PET-MAD-S 1.6 (machine-learned potential) run on Hf2ZrTiO8 in Cmm2, -3% uniaxial strain along [100] finished: elastic strain energy = 13.80 meV atom⁻¹, σ (uniaxial, tension positive) = -12.45 GPa
LDA run on HgZnSSe in P3m1, -0.8% biaxial strain in the (0001) plane finished: elastic strain energy = 0.992 meV atom⁻¹, avg. in-plane stress (+ = tension) = -0.860 GPa
GFN1-xTB (tight binding) run on TiO2 in P3221, +0.8% biaxial strain in the (0001) plane finished: elastic strain energy = 0.399 meV atom⁻¹, avg. in-plane stress (+ = tension) = 0.474 GPa
PET-OMat-S (machine-learned potential) run on Al9Nb2TaTi4 in Pmmm, orthorhombic, biaxial ε∥ = +3%, (010) plane finished: elastic strain energy = 19.88 meV atom⁻¹, avg. in-plane stress (+ = tension) = 6.090 GPa
SevenNet-l3i5 (machine-learned potential) run on GeSiV6 in Pm-3, cubic, under uniaxial strain of -2.4% in the [001] direction finished: elastic strain energy = 2.739 meV atom⁻¹, σ (uniaxial, tension positive) = -2.589 GPa
GGA-PBE run on In3N8Sc5 in Pmm2, orthorhombic, under uniaxial strain of +2.4% in the [010] direction finished: elastic strain energy = 4.376 meV atom⁻¹, σ (uniaxial, tension positive) = 4.793 GPa
PET-MAD-S 1.6 (machine-learned potential) run on InLuPd in P-62m, hexagonal, biaxial ε∥ = +2%, (0001) plane finished: elastic strain energy = 3.807 meV atom⁻¹, avg. in-plane stress (+ = tension) = 1.594 GPa
PET-OMat-S+D3(BJ) (machine-learned potential) run on Al2As6Ga3In in C2, monoclinic, [001]–[010] shear strain: +5.4% finished: elastic strain energy = 10.33 meV atom⁻¹, shear stress τ = 2.584 GPa